PBEsol ΔSCF on r²SCAN+rVV10 geometries predicts that a Cl atom (in C3H7Cl2HfO; bonded to Hf; accepting an H bond from O; one of 2 alike) of the adsorbed product of the step O-HfCl3* + iPrOH → O-HfCl2(OiPr)* + HCl (earlier: HfCl4 binds at O-H and loses Cl as HCl) on (101) surface of α-cristobalite SiO2 with a single-silanol density of 4.9 nm⁻² (surface concentration Γ = 0.61 nm⁻²) (remark: its lab check passed, but had no case like this; the product may have lower forms) has a core-level Cl 2p3/2 binding energy (from the vacuum level of the adsorbate-free surface, calibrated to one measured line) of 204.77 eV.
r²SCAN ΔSCF on r²SCAN+rVV10 geometries predicts that a Cl atom (in ClMoO2; bonded to Mo) of reacted MoO2Cl2 (split into ClMoO2 (on O and Ru) and Cl (on Ru)) on Ru(0001) slab with an ordered (2×2) overlayer of O adatoms in threefold hcp positions (¼ monolayer) (surface concentration Γ = 0.99 nm⁻²) (remark: its lab check passed, but had no case like this; other products may be lower) has a core-level Cl 2p3/2 binding energy (from the Fermi level, calibrated to one measured line) of 198.33 eV.
HSE06 ΔSCF on r²SCAN+rVV10 geometries predicts that a Cl atom (bonded to Si, and to Hf of the surface; one of 3 alike) of intact adsorbed Si2Cl6 on hydroxylated (-111) surface of monoclinic HfO2 with 2.3 terminal and 2.3 bridging OH groups per nm² (surface concentration Γ = 0.76 nm⁻²) (remark: its lab check passed, but had no case like this; partly dissociated, with a bond stretched by over 18%; at best metastable, as a reacted form is lower) has a core-level Cl 2p3/2 binding energy (from the vacuum level of the adsorbate-free surface, calibrated to one measured line) of 203.59 eV.